Au2GeO3 in Cc | SCAN (remark: doubtful: it includes the strain energy of another functional's geometry) | formation energy -0.67 eV/atom
trigonal Mg3Y2Au4 in No. 164 | PBEsol | bulk modulus 80 GPa
rhombohedral Mg2FeTaO6 in No. 146, neutral oxygen vacancy defect (VO) (site 1 of 2), 40-atom supercell | r2SCAN (remark: not the ground state) | net spin moment of the cell 18 μB | largest spin moment on one atom 3.926 μB
tetragonal CoNi2Ga3 in No. 123, (110)-oriented surface, film thickness 8.0 Å | PBEsol | work function 4.86 eV